1. underdense amorphous InGaZnO4 of density 5.53 g/cm³, H atom (neighbours Ga at 1.72 Å (which has 3 O), Zn at 1.79 Å (3 O); nearest O at 2.72 and 2.74 Å) at an O vacancy holding one H (charge -1; as H on metal; the missing O was bonded to 2 In, 1 Ga and 1 Zn; nearest metals Zn at 1.9 Å, Ga at 2.0 Å, In at 2.6 Å, In at 2.8 Å and Ga at 3.2 Å): r²SCAN (remark: such values missed their lab check, which had only other elements; a learned potential made the glass; metals trap two of the electrons, and in HSE06 such forms are almost never as stable as charge +1) ²H quadrupolar coupling constant (C_Q) 0.070 MHz, asymmetry ηQ of the quadrupole coupling tensor 0.06